First-principles data

DFT (PBEsol) run on zinc telluride (ZnTe) (space group F-43m), (1 1 0) slab, d_slab = 4.4 Å finished: electron affinity (EA) = 2.99 eV [experiment: ZnTe (cubic, F-43m): electron affinity 3.53 eV (298 K)]
DFT (PBE) run on (1 1 0)-oriented chalcopyrite zinc germanium arsenide surface, d_slab = 5.9 Å finished: WF = 4.97 eV
revPBE run on rutile VO2 (space group P42/mnm) (remark: doubtful: it includes the strain energy of another functional's geometry) finished: formation energy = -2.21 eV atom⁻¹ [experiment: formation enthalpy -713 kJ/mol (tetragonal)]
DFT (PBE) run on ReMoO6 (rhenium molybdenum oxide) (space group P4/nmm), tantalum replacing rhenium, site fraction 1/4 finished: electronic density of states near the Fermi level (within about 0.4 eV) = 0.149 states/eV per atom
DFT (PBE) run on titanium monosilicide (TiSi) (space group P63/mmc) (remark: doubtful: it includes the strain energy of another functional's geometry) finished: formation energy = -0.38 eV atom⁻¹ [experiment: TiSi (Pnma): formation enthalpy -39.2 kcal/mol (298 K)]
optB88-vdW run on Ga2TeSe (space group R3m), I substituting for Te, under -1% of biaxial strain in the (0001) plane (on the ordered crystal's own axes), 1 in 7 (remark: doubtful: it includes the strain energy of another functional's geometry) finished: ΔE_sub = 0.43 eV
DFT (PBEsol) run on MgO (space group Fm-3m), (110) surface, 6.0 Å film (remark: doubtful: it includes the strain energy of another functional's geometry) finished: specific surface energy = 2.31 J m-2 [experiment: MgO (Fm-3m): mean surface energy 1 J/m² (298 K, in vacuum)]
r2SCAN meta-GGA run on SiGe (space group R3m), carbon replacing germanium (next to 1 Ge and 3 Si), x_C = 25% finished: calculated HOMO-LUMO gap = 0.000 eV